Calculated properties

With HSE06 hybrid DFT, we obtain for the Li-Mn pair (Li_Ga–Mn_Ga) in wurtzite GaN (P6₃mc, no. 186) (charge -2, spin 2, about Cs symmetry, nucleus: N with 1 Mn at 1.85 Å, 2 Ga at 1.89 Å and 1 Li at 2.16 Å, 1.85 Å from the atom with the most spin) an isotropic part of the nitrogen-14 hyperfine tensor of -0.12 MHz, a ¹⁴N anisotropic hyperfine constant b (A∥ = a + 2b) of -2.96 MHz, a ¹⁴N nuclear quadrupole coupling constant of -1.61 MHz, an EFG asymmetry parameter η of 0.54, a local spin population from Voronoi analysis of -0.123 electrons and a PAW-sphere s spin population of the atom of -0.003 electrons.